[HSE06-D3(BJ)//r2SCAN+rVV10] amorphous HfO2 with 6.7 OH/nm², HfCl4 adsorbed on a full inhibitor layer of methanethiol (bound by MeSH + OH* → CH3S* + H2O; 3.3 per nm²), less one molecule per cell,, 1.19 nm² periodic slab model (remark: not checked against measurements; one patch of a glass that a learned potential made): adsorption energy for molecular (undissociated) adsorption, negative if favourable = -1.87 eV
[HSE06-D3(BJ)//r2SCAN+rVV10] amorphous SiO2 with 4.1 OH/nm², reaction CoCp(CO)2 → Co(C5H5)(CO)* + CO (CoCp(CO)2 = dicarbonyl(cyclopentadienyl)cobalt) at a full inhibitor layer of acetic acid (bound by AcOH + OH* → C2H3O2* + H2O; 3.4 per nm²), less one molecule per cell,, 1.45 nm² periodic slab model (remark: not checked against measurements; one patch of a glass that a learned potential made; the slab has a lower form): ΔE, separated reactants → adsorbed products = 1.16 eV, reaction energy between isolated reactants and isolated products = 1.38 eV
[transition-state theory on optB88-vdW//r2SCAN+rVV10] bare TiN(100), reaction Si2Cl6 → SiCl3* + SiCl3* at a full inhibitor layer of butanethiol (bound by BuSH → C4H9S* + ½ H2; 5.6 per nm²), less one molecule per cell,, 1.78 nm² cell, gas at 10 Pa (remark: not checked against measurements; from a constrained structure, not a true saddle; the final products' energy is unknown; the reference layer relaxed to a lower form; with estimated vibrations): log₁₀ of the net reaction rate per surface site (s⁻¹) at 250 °C, side reactions ignored = -29.4, log₁₀ of the net reaction rate per surface site (s⁻¹) at 400 °C, side reactions ignored = -23.1, log₁₀ of the net reaction rate per surface site (s⁻¹) at 550 °C, side reactions ignored = -19.1
[optB88-vdW//r2SCAN+rVV10] clean copper (111) surface, reaction Hf(MeCp)2Me2 → C14H19Hf* + H* (by C-H scission; Hf(MeCp)2Me2 = dimethylbis(methylcyclopentadienyl)hafnium) at a full inhibitor layer of butanethiol (bound by BuSH → C4H9S* + ½ H2; 6.1 per nm²), 1.48 nm² periodic slab model (remark: not checked against measurements; a surface atom is drawn up, over an unknown barrier; from a constrained structure, not a true saddle): TS energy relative to separated reactants = 3.12 eV, activation barrier relative to the adsorbed state = 3.80 eV, shift of the transition-state energy by the inhibitor, inhibited less uninhibited surface, each at its best site = 2.63 eV
[r2SCAN+rVV10] clean tungsten (110) surface, reaction LaCp3 → C15H14La* + H* (by C-H scission; LaCp3 = tris(cyclopentadienyl)lanthanum) at a full inhibitor layer of aniline (bound by aniline → C6H6N* + ½ H2; 2.7 per nm²), less one molecule per cell,, 1.48 nm² periodic slab model: reacting C-H distance at the transition state = 1.48 angstrom, reacting H-W distance at the transition state = 1.85 angstrom, reacting C-W distance at the transition state = 2.22 angstrom
[optB88-vdW//r2SCAN+rVV10] clean ruthenium (0001) surface, reaction Rh(acac)3 → C15H20O6Rh* + H* (by C-H scission; Rh(acac)3 = tris(acetylacetonato)rhodium), 1.57 nm² periodic slab model (remark: not checked against measurements): energy change from isolated reactants to adsorbed products, surface annealed = -3.27 eV